At the SevenNet-l3i5 (machine-learned potential) level, Pt substituting for Pd in PdTe2 [Pa-3] (1 in 8) shows a substitution energy E_sub of 0.03 eV.